Computed values

- ordered Cs0.75K0.25H (Pm-3m): DFT-LDA ΔHf -0.27 eV atom⁻¹
- K7TaO6 (R3): MACE-MPA-0+D3(BJ) (machine-learned potential) ΔHf -1.84 eV atom⁻¹
- Al2GaInSb4 (I-4): vdW-DF2 ΔHf -0.25 eV atom⁻¹
- Ga3In3Sc2N8 (P3m1): HSE06 hybrid DFT ΔHf -0.57 eV atom⁻¹
- GaNi4Ge3 (Im-3m): optB86b-vdW ΔHf -0.16 eV atom⁻¹
- Al2LaCaSi2 (P-3m1): HSE06 hybrid DFT ΔHf -0.55 eV atom⁻¹
- HfTaIr4Zn2 (P4/mmm): DFT (PBEsol) ΔHf -0.61 eV atom⁻¹
- Ag2SiSe3 (Imm2): HSE06 hybrid DFT ΔHf -0.33 eV atom⁻¹
- Ga5NP3As (R3m): MACE-MPA-0 (machine-learned potential) ΔHf -0.29 eV atom⁻¹
- AlIr4Ti5 (P4/mmm): r2SCAN+SOC ΔHf -0.78 eV atom⁻¹
- SnCd4Te5 (I4/mmm): r2SCAN meta-GGA ΔHf -0.38 eV atom⁻¹
- SnPbBa2Se3S (Pm): optB88-vdW ΔHf -1.38 eV atom⁻¹